DFT results

- monoclinic HfO2 (P21/c), Mg on Hf's site next to Sn on Hf's site, charge -1, spin 1/2, about C1 symmetry, nucleus: Hf with 7 O at 2.03 to 2.21 Å, 2.17 Å from the atom with the most spin: HSE (remark: this charge is never the stable one; the isotropic part lacks core polarization) ¹⁷⁷Hf HFC principal value A_ii (lowest in magnitude) -18.4 MHz, ¹⁷⁷Hf principal hyperfine coupling constant (middle by magnitude) -19.1 MHz, hafnium-177 hyperfine interaction tensor eigenvalue farthest from zero -21.3 MHz